CuPt (Pm-3m, #221) was studied in EAM (force field), where its energy per atom referenced to the CuPt-type structure equals 50.00 meV/atom.
Measurements on Cu (Fm-3m) find a longitudinal speed of sound of 5.01 km/s (298 K), a transverse speed of sound of 2300 m/s (298 K) and a Debye temperature of 315 K (fcc, 298 K). Within EAM (force field), Cu (copper) is found to have a polycrystalline P-wave velocity of 4.752 km/s, a transverse acoustic velocity v<sub>T</sub> in polycrystalline form of 2.316 km/s and a Debye temperature from elastic constants of 340.2 K.
Ba2LaSbO6 (C2/m) was studied in WC, where its effective mass of electrons equals 0.53 m_0.
ordered TiSi<sub>0.75</sub>Ge<sub>0.25</sub> (Cmmm, #65) was studied in DFT (PBE), where its crystallographic density D<sub>x</sub> equals 4.815 g/cc and its mean nearest-neighbour distance equals 2.636 Å.